{"compound": "CuYSrSe₃", "space_group": "P2₁/m", "method": "DFT (PBEsol)", "formation energy [eV/atom]": -1.6}